## gas-phase ion-pair formation e⁻ + GaCl2(NMe3) → GaCl2⁻ + NMe3⁺ + e⁻
PBE0-D3(BJ)//ωB97X-D3(BJ) results
remark: not checked against measurements
thermochemical onset at 0 K: 5.77 eV